{"formula": "YTeCl", "sg": "Pmmn", "xc": "r2SCAN+rVV10", "4d-projected electron count per Y site in the occupied bands": 1.7, "5s-projected electron count per Te site in the occupied bands": 1.7, "Te 5s-band center vs. VBM (occupied states) [eV]": -10.45, "5p-projected electron count per Te site in the occupied bands": 4.6, "Te 5p-band center vs. VBM (occupied states) [eV]": -1.91, "3p-projected electron count per Cl site in the occupied bands": 5.4}
{"formula": "TlZnRhF6", "sg": "Imma", "xc": "r²SCAN", "6s-projected electron count per Tl site in the occupied bands": 1.9, "Tl 6s-band center vs. VBM (occupied states) [eV]": -3.47, "6p-projected electron count per Tl site in the occupied bands": 0.3, "Tl 6p-band center vs. VBM (occupied states) [eV]": -4.05, "3d-projected electron count per Zn site in the occupied bands": 9.9, "Zn 3d-band center vs. VBM (occupied states) [eV]": -4.20}